Computed values

crystal; space group; theory; result
tantalum triselenide; P2₁/m, monoclinic; r2SCAN, from the optical spectrum; Drude plasma frequency 4.80 eV
cadmium tin selenide (Cd₃SnSe₅); P1, triclinic; r²SCAN; ε_elec from r2SCAN 7.06